Ta3N4 (space group Pm-3m) (wavelength: 633, thickness: 10) was studied in DFT-PBEsol, where its b* equals -15, its C* equals 20, its integrated solar absorptance A_sol of an optically flat surface equals 33 %, its VLT of a 10 nm film equals 43 % and its spectral bandwidth of optical hyperbolicity equals 0.00 eV. Within DFT-r2SCAN, Ru2HfGa (space group Fm-3m) is found to have a volume per atom of 15.2 Å3/atom. Within DFT-r2SCAN, Li2MgTiO3 (space group R3m, #160) is found to have a formation energy of -2.37 eV atom⁻¹. Within DFT-r2SCAN, Mg2Rh4TlPb (space group P4/mmm, #123) is found to have a phonon-limited resistivity at room temperature along the most conductive direction (r2SCAN) of 5.12 μΩ-cm, a resistivity anisotropy ρ_max/ρ_min (r2SCAN) of 1, a phonon contribution to the resistivity at 77 K (Ziman formula, r2SCAN meta-GGA) of 0.88 μΩ-cm, a temperature coefficient of the phonon-limited resistivity at room temperature in r2SCAN of 0.36 % per K, a Drude relaxation time at room temperature of 54.0 fs and a Drude plasma frequency calculated with r2SCAN of 4.21 eV. BaSbI (space group P21/m) was studied in HSE06+D3, where its formation energy equals -1.54 eV atom⁻¹. Within DFT-r2SCAN, Zr3Tc2OsSn3 (space group P-62m) is found to have a net magnetization of 0.00 Bohr magnetons per atom. Cs2HfCl4F2 (space group C2/m, #12) was studied in DFT-HSE06, where its computed direct band gap equals 5.71 eV. purple plague (AuAl2) was studied in DFT (LDA), where its mass density equals 7.89 g/cm3 and its N(EF) equals 0.30 per eV per atom. In experiments on it, the density is 7.5 g/cm³ (C1). Sr5Ga5Si3H2 (space group R3m, #160) was studied in DFT-r2SCAN, where its computed band gap equals 0.00 eV. HfMoAl (space group Cmcm, #63) was studied in r2SCAN, Reuss's bound at 300 K, where its bulk modulus in the Reuss approximation at room temperature from the r2SCAN meta-GGA equals 155.8 GPa. Within a learned potential, harmonic, on a structure that the potential relaxed and DFT didn't, SnIr2Se2S (space group Pm, #6) (element: Sn) is found to have a frequency of the softest zone-centre optic mode with a machine-learning interatomic potential (negative when imaginary) of 97 cm-1, a highest zone-centre mode wavenumber from an ML force field neglecting LO/TO splitting of 351 cm-1, a lowest phonon frequency at cell-doubling wavevectors from a machine-learning potential (negative if imaginary) of 59 cm-1, a highest phonon frequency from a machine-learned interatomic potential of 351 cm-1, an average vibrational frequency calculated with a machine-learned force field of 196 cm-1 and an ω_upper/ω_lower of the lowest phonon gap (MLIP, 1 if none) of 1.03. IrAsSe (space group P213) was studied in DFT-HSE06, where its computed band gap equals 2.12 eV. Within r2SCAN+rVV10, Cs12Sn2Sb6O (space group P-3m1, #164) is found to have a net magnetization of 0.00 Bohr magnetons per atom. CdZrF6 (space group Fm-3m) was studied in DFT-r2SCAN, where its high-frequency dielectric constant equals 2.04, its minimum optical phonon frequency at q = 0 equals -20 cm-1 and its wavenumber of the highest vibrational mode at the Brillouin zone center with TO–LO splitting equals 645 cm-1. LaIrAlSi (space group Cmcm, #63) was studied in DFT-r2SCAN, where its mass density equals 7.98 g/cm3, its ΔE vs. competing phases equals 43 meV/atom, its atomisation energy per atom equals 5.78 eV atom⁻¹ and its N(EF) equals 0.60 per eV per atom. Within DFT-r2SCAN, BaW3P3 (space group P63/m, #176) is found to have a net magnetization of 0.00 Bohr magnetons per atom. Within r2SCANh, Li2Al2SiS6 (space group C2, #5) is found to have a computed band gap of 4.34 eV. CaRh3B2 (space group P6/mmm, #191) was studied in DFT-r2SCAN, where its formation energy equals -0.69 eV atom⁻¹. Within DFT-HSE06, K2SrZnBi2 (space group R-3m, #166) is found to have a formation energy of -0.51 eV atom⁻¹. Within DFT-r2SCAN, monoclinic hafnium molybdate (space group C2/c, #15) is found to have a high-frequency dielectric constant of 4.47, a minimum optical phonon frequency at q = 0 of 69 cm-1 and a wavenumber of the highest vibrational mode at the Brillouin zone center with TO–LO splitting of 1026 cm-1. half-Heusler MgNiSb (wavelength: 633, thickness: 200) was studied in PBEsol, for the best-conducting or the mean polarisation, where its energy ħω_pl of the lowest plasma resonance (highest-conductivity or mean polarisation) equals 15.18 eV. Within DFT-PBEsol, ZnCrF6 (space group R-3, #148) is found to have a maximum magnetic moment on an individual atom of 1.60 μ_B, a magnetization of 0.24 T, an unsigned degree of spin polarisation at EF of 100 % and an energy of the lowest non-ferromagnetic order relative to the ferromagnetic state of 21 meV per magnetic atom. KSc2F7 (space group Cmmm) was studied in DFT-HSE06, where its net magnetization equals 0.00 Bohr magnetons per atom. Li2CaTeI2 (space group R3m, #160) was studied in r2SCAN+rVV10 with independent particles and HSE06's gap, at 589 nm, where its birefringence Δn at 589 nm for a photon energy below the direct gap equals 0.038 and its sub-direct-gap refractive index n(589 nm) equals 2.10.